- Zr5MoN6 (P-6m2): PBEsol volume 11.4 Å³ per atom
- monoclinic O5Ta2 (C2/m), at 3 GPa: HSE06 computed band gap 3.60 eV; vs experimental value: O5Ta2 (phase not stated): band gap 4.0 eV (n-type)
- perovskite BiInO3 (Pna21), +0.5% biaxial strain in the (010) plane: HSE06 (remark: doubtful: two programs disagree under PBEsol) longest distance from Bi to its first shell of neighbours 2.968 Å
- monoclinic ordered Rb0.5K1.5ZnSe2 (Cm): r²SCAN+D3(BJ) electron effective mass 0.26 electron masses
- orthorhombic Al4Ni2ScY (Amm2): r2SCAN computed band gap 0.00 eV
- tetragonal Ga2MgN4Si (I-42m), at 9 GPa: PBEsol volume 10.5 Å³ per atom
- cubic Cu4MgSc (F-43m): PBEsol Poisson's ratio (Hill average) 0.286, longitudinal speed of sound in a polycrystal 5.513 km/s, transverse speed of sound in a polycrystal 3.020 km/s, elastic Debye temperature 415.2 K
- SnGeSiO6 (P312): PBEsol (remark: without LO-TO splitting) highest zone-center phonon 752 cm⁻¹
- tetragonal AgCu2Nb (P4/mmm): WC formation energy 0.12 eV per atom
- alpha-Ti, +4.5% shear strain between [11-20] and [1-100]: TM density of states within about 0.2 eV of the Fermi level 1.105 states/eV per atom, mean Fermi velocity 2.786 10⁵ m/s, energy relative to the unstrained cell 6.363 meV/atom, shear stress 2.180 GPa
- tetragonal ordered Ta1.5Nb0.5Mo (P4/mmm): PBEsol density of states within about 0.2 eV of the Fermi level 0.931 states/eV per atom, shear modulus (Hill average) 64.82 GPa, Young's modulus (Hill average) 177.4 GPa, elastic constant C11 347.9 GPa, elastic constant C12 163.7 GPa, elastic constant C13 167.0 GPa
- ZnGeAsSb (Cc): r2SCAN volume 25.4 Å³ per atom
- monoclinic BiNa2Te4Y (P2/m): PBEsol formation energy -0.92 eV per atom
- Ta5Pd2 (I4/mmm), +2.4% biaxial strain in the (001) plane, other dimensions held: HSE06 density of states within about 0.2 eV of the Fermi level 0.732 states/eV per atom, energy relative to the unstrained cell 28.19 meV/atom, mean in-plane stress, positive in tension 10.22 GPa
- tetragonal HfRu3Zr2 (P4/mmm), -4.5% uniaxial strain along [001]: OFR2 computed band gap 0.00 eV
- RhAl3 (Pmmn): LDA density of states within about 0.2 eV of the Fermi level 0.117 states/eV per atom
- KAg3ZrSe4 (P-43m): LDA (remark: without LO-TO splitting) highest zone-center phonon 296 cm⁻¹
- isoferroplatinum (FePt3), -1.5% uniaxial strain along [110]: PBEsol (remark: not the ground state) density of states within about 0.2 eV of the Fermi level 1.167 states/eV per atom, mean Fermi velocity 3.075 10⁵ m/s, spin polarisation near the Fermi level -41.63 %, largest spin moment on one atom 3.257 μB, energy relative to the unstrained cell 3.100 meV/atom, uniaxial stress, positive in tension -4.752 GPa; vs experimental value: unstrained FePt3 (Cu3Au type, Pm-3m): ordered moment 3.3 μB (for Fe, atomically ordered, neutron diffraction)
- 2H-GaS, +3.38% shear strain between [1-100] and [11-20]: HSE06+D3 computed band gap 2.39 eV; vs experimental value: unstrained GaS (P63/mmc): band gap 2.5 eV
- trigonal ordered InP0.5As0.25Sb0.25 (P3m1), -3% biaxial strain in the (0001) plane: GFN1-xTB (tight binding) energy relative to the unstrained cell 15.18 meV/atom, mean in-plane stress, positive in tension -2.816 GPa
- Sr2MnHgO2Se2 (Cm): r²SCAN+rVV10 formation energy -1.85 eV per atom
- K2Mg2PSb (P4mm): PET-MAD-S 1.6 (machine-learned potential) shear modulus (Hill average) 20.12 GPa, Young's modulus (Hill average) 48.60 GPa, elastic constant C11 69.00 GPa, elastic constant C12 5.24 GPa, elastic constant C13 14.96 GPa, elastic constant C33 43.46 GPa
- rhombohedral MgN2Si (R3m), on the lattice of MgGeN2: r2SCAN mean distance to the nearest neighbour 1.820 Å, mean distance from the Si site to its first shell of neighbours 1.652 Å
- orthorhombic ordered GeS0.25Se0.5Te0.25 (Cmmm): PBEsol density 5.777 g/cm³, mean distance to the nearest neighbour 2.745 Å, lattice constant a 7.892 Å, lattice constant b 11.19 Å, lattice constant c 3.960 Å, mean distance from the Ge site to its 6 nearest neighbours 2.798 Å
- trigonal Hf3SSe4Te (P3m1), -1% uniaxial strain along [11-20]: LAK computed band gap 0.00 eV
- tetragonal ordered Hg0.5Zn0.5Te (I-42d), at 4.5 GPa: N12 volume 28.9 Å³ per atom
- monoclinic HgLi2SSe3Si (Cm): HSE06 mean distance from the Li site to its 4 nearest neighbours 2.501 Å
- monoclinic Cl2FOP (P21/c): r²SCAN+D3(BJ) lowest optical phonon at the zone centre (negative if imaginary) 26.38 cm⁻¹
- Sn3Bi2Se6 (P-31m): PBEsol computed band gap 0.00 eV
- rhombohedral In2Se4Sn (R-3m): HSE06 (remark: doubtful: it includes the strain energy of another functional's geometry) formation energy -0.53 eV per atom
- Mg5AsP7 (Cm): HSE06 computed smallest direct gap 1.229 eV
- monoclinic AgAl6CuTi4 (C2/m): MACE-MPA-0 (machine-learned potential) lowest optical phonon at the zone centre (negative if imaginary) 95.12 cm⁻¹